Simulation summary

| compound | symmetry | functional | remark | energy of mixing ΔE_mix (reference states: CuInSe₂ and CuGaSe₂, both in space group I4̄2m) [meV per atom] |
|---|---|---|---|---|
| Cu₂InGaSe₄ | No. 82 | HSE12s | doubtful: it includes the strain energy of another functional's geometry | -4.672 |